Calculated properties

Mg2Si2GeO8 (C2); sX-LDA; calculated minimum direct band gap 6.435 eV
Zn5Cu4 (I4/mmm, no. 139); GGA-PBEsol (remark: without LO-TO splitting); highest Γ-point phonon frequency 205 cm⁻¹
InAlB2Sb4 (Pmm2); PET-MAD-S 1.6 (machine-learned potential); incompressibility 66 GPa
Hf2ZrTiO8 (Cmm2, no. 35), +1.2% biaxial strain in the (001) plane; HSEsol; calculated minimum direct band gap 4.333 eV; E_strain 4.143 meV per atom; avg. in-plane stress (+ = tension) 4.602 GPa
Ca2BiSb2 (Immm, no. 71), +2.4% biaxial strain in the (100) plane, other dimensions held; rev-vdW-DF2; lowest zone-center optical phonon frequency (negative if imaginary) 46.23 cm⁻¹
La2CoSn (R3m, no. 160), +1.6% biaxial strain in the (11-20) plane, other dimensions held; r²SCAN; lowest zone-center optical phonon frequency (negative if imaginary) 86.14 cm⁻¹
CdSn3Se4 (P4/mmm, no. 123); r²SCAN (remark: without LO-TO splitting); highest Γ-point phonon frequency 148 cm⁻¹
Cd2BiSbO6 (R-3, no. 148); GGA-PBEsol; average volume per atom 13.8 Å³/atom
HfMn3CuZn (R3m, no. 160); PBEsol+SOC (remark: doubtful: it includes the strain energy of another functional's geometry); ΔH_mix relative to HfCu4Zn (F-43m) and HfMn4Zn (F-43m) 74.41 meV per atom
Cs2HgGeSe4 (I-42m); r²SCAN (remark: doubtful); electron band mass 0.53 m0
WO3 (P-421m, no. 113), -2.25% biaxial strain in the (100) plane; TM; avg. in-plane stress (+ = tension) -1.903 GPa
CuSc2CrO6 (C2/m, no. 12); PBEsol+DMFT; max. long-lived d moment (PM state) 2.006 μ_B; largest instantaneous d-shell moment m_inst 2.361 μ_B
BaSrNb2O6 (Fm-3m, no. 225), at 5 GPa; GGA-PBEsol (remark: without LO-TO splitting); highest Γ-point phonon frequency 775 cm⁻¹
Pb3SnS4 (Amm2, no. 38); LDA; average volume per atom 24.2 Å³/atom
AlLaAgIn (F-43m, no. 216); r²SCAN; average volume per atom 23.6 Å³/atom
HfZrRu2Bi2 (P-4m2, no. 115), on the lattice of HfZrRu2Sb2; SCAN+rVV10; DOS within ~0.2 eV of E_F 1.115 states/eV per atom